1T-PtSe2 (space group P-3m1)
functional: r2SCAN+D4
volumetric mass density: 9.06 g cm⁻³
energy relative to competing phases: -108 meV atom⁻¹
experiment: density = 9.53 g/cm³